C incorporated on the N sublattice (3-fold site) in BaHf₃N₄ (P6₃/mmc) (site fraction 1/24) was studied in r2SCAN+SOC, where its density of states within about 0.4 eV of the Fermi energy equals 0.250 states/eV per atom.